Formula; Space group; Case; Method; Remark; Result
SnSSe; -; sheet, +1.6% biaxial strain in its plane; HSE06; doubtful; electron affinity 5.19 eV
ordered Hf₀.₅Ti₀.₅O₂; P2₁/m, No. 11; (010) plane strained biaxially by +2.4%; HSE06; -; calculated Eg (direct) 4.998 eV
BaCaMg₄P₄; P2/m, No. 10; (100) plane strained biaxially by +2%; PBE+D3; -; calculated Eg (direct) 1.491 eV
ordered GaP₀.₅As₀.₅; P4̄m2, No. 115; (100) plane strained biaxially by +0.5%; PW91; -; me* 0.04 m₀
Ti5CN4; C2/m; +0.75% shear strain between [001] and [010]; r²SCAN; -; "mean distance to the closest neighbouring atom 2.107 Å; min. C–1NN distance 2.096 Å; longest C–neighbour distance in the first coordination sphere 2.119 Å"
ordered In₀.₅Ga₀.₅P; P3m1, No. 156; (101̄0) plane strained biaxially by -0.75%; MACE-MPA-0 (machine-learned potential); -; "elastic strain energy 1.093 meV per atom; average in-plane stress (tensile positive) -0.992 GPa"
WMoS2Se2; P3m1; -1% biaxial strain in the (0001) plane; PBE+D3(BJ); -; volume 18.2 Å³ per atom
SnNb2CGe2; I-4m2; -; PBE; doubtful: it includes the strain energy of another functional's geometry; ΔEf 0.25 eV atom⁻¹
BaPbHf₂O₆; Pmm2, No. 25; -; PBE; -; volume 14.7 Å³ per atom
PtPd2NiSi4; Pm; +2% biaxial strain in the (001) plane; LDA; -; "DOS within ~0.2 eV of EF 0.244 states/eV per atom; elastic strain energy 8.067 meV per atom; average in-plane stress (tensile positive) 5.031 GPa"
AuBiCl₄; Cmmm, No. 65; -; PBE+D3(BJ); -; calculated Eg (direct) 0.953 eV
ordered Mg₀.₂₅Zn₀.₇₅O; P3m1, No. 156; -; PBE; -; harmonic mean of the directional hole effective masses 0.794 m₀